r2SCAN+SOC predicts that the (111) surface of WMo [Fd-3m] (10.9 Å film) has a work function Φ of 4.2 eV. r2SCAN+rVV10 gives a (112̄0) slab of Sn₄Rh₃ [R3̄m, #166] (10.2 Å thin film) a work function Φ of 4.5 eV.